Calculated properties

Ge₅STe₄ in Cm, (010) surface plane, t_film = 8.3 Å by revPBE → EA 3.89 eV
In3Al3P3Sb2As in P31m, (10-10) surface, 12.6 Å film by DFT-LDA → EA 4.20 eV
ferroelectric LiNbO3 in R3c, (11-20) surface, 10.3 Å film by PBE0@PBE → EA 2.77 eV; vs experiment: LiNbO3 (R3c): electron affinity = 1.5 eV
gallium aluminum phosphide (Ga₂AlP₃) in P3m1, (112̄0) surface plane, t_film = 5.8 Å by GGA-PBEsol → EA 5.09 eV